First-principles data

3R-zirconium dichloride [R3m] / rev-vdW-DF2 / highest phonon wavenumber, LO-TO splitting not included: 341 cm^-1 / ZPE: 0.040 eV per atom / vibrational entropy S$_{vib}$(298 K), per mol f.u.: 82.2 J/(mol K)
AlB2-type scandium diboride [P6/mmm] / rev-vdW-DF2 / highest phonon wavenumber, LO-TO splitting not included: 782 cm^-1 / ZPE: 0.090 eV per atom / vibrational entropy S$_{vib}$(298 K), per mol f.u.: 33.4 J/(mol K)